{"compound": "amorphous InGaZnO4", "system": "Zn atom (bonded to 4 O; 2.39 Å from the defect) at interstitial H (charge +1; as a hydroxyl; nearest metals Zn at 2.2 Å, Zn at 2.4 Å, In at 2.5 Å, Ga at 2.7 Å and Ga at 2.8 Å)", "method": "DFT (r2SCAN)", "remark": "such values missed their lab check; a learned potential made the glass", "⁶⁷Zn NMR quadrupolar coupling parameter C_Q [MHz]": 31.0, "electric field gradient asymmetry parameter": 0.45}